Crystal & Symmetry & Case & Method & Remark & Result \\
\hline
TiP₂O₇ & P6₃/m, #176 & (101̄0) surface & G₀W₀@r²SCAN, with the vacuum from r²SCAN & the crystal distorts in a learned potential & ionisation energy by G0W0 12.39 eV; electron affinity by G0W0 6.49 eV \\
In₂Ga₂V₂O₁₁ & P321, #150 & (0001) surface & band alignment in G0W0 (on r²SCAN's bands) & - & ionisation energy by G0W0 10.41 eV; electron affinity by G0W0 at the most stable face 5.31 eV \\
Ga₂AlGe₃As₃O₁₈ & P312, #149 & (0001) surface & G₀W₀@r²SCAN, with the vacuum from r²SCAN & - & ionisation energy by G0W0 11.06 eV; electron affinity by G0W0 6.25 eV \\
Cs4Na3CaSbTe3 & P21/m & (001) surface & band alignment in G0W0 (on r²SCAN's bands) & - & ionisation energy by G0W0 3.10 eV; electron affinity by G0W0 at the most stable face 0.42 eV \\
Cs₂LiMgAsTe & P2₁/m, #11 & (001) surface & band alignment in G0W0 (on r²SCAN's bands) & - & ionisation energy by G0W0 2.64 eV; electron affinity by G0W0 at the most stable face -0.12 eV \\
GaO & P6₃/mmc, #194 & (0001) surface & band alignment in G0W0 (on r²SCAN's bands) & - & ionisation energy by G0W0 7.94 eV; electron affinity by G0W0 at the most stable face 5.53 eV \\
BaSr₂As₂S₆ & Cc, #9 & (010) surface, against: CdTe & band alignment in G0W0 (on r²SCAN's bands) & - & ionisation energy by G0W0 6.27 eV; electron affinity by G0W0 2.85 eV; barrier for electrons from CdTe by G0W0 at the most stable face 1.64 eV; barrier for holes from CdTe by G0W0 at the most stable face -0.01 eV; limiting barrier from CdTe by G0W0 -0.01 eV \\
Bi2SF4 & Cmc21 & (010) surface & band alignment in G0W0 (on r²SCAN's bands) & - & ionisation energy by G0W0 8.35 eV; electron affinity by G0W0 at the most stable face 5.15 eV \\